formula & space group & theory & unit cell dimension a [Å] & unit-cell parameter b [Å] & c lattice constant [Å] & volumetric mass density [g/cm³] & mean nearest-neighbour distance [Å] & mean nearest-neighbour (NN) distance of niobium for a coordination number of 8 [Å] \\
\hline
NbWMo4 & P-1 & r2SCAN & 3.175 & 5.266 & 6.353 & 11.40 & 2.729 & 2.770 \\